Simulation summary

Calculations on C$_2$H$_6$Hg in P2$_1$/c with HLE17 (remark: doubtful) yield a hole eff. mass (directional harmonic avg.) of 3.265 m₀.
With optB86b-vdW, we obtain for BaSr$_3$Ti$_4$O$_{12}$ in Amm2 (remark: doubtful) a hole eff. mass (directional harmonic avg.) of 1.191 m₀.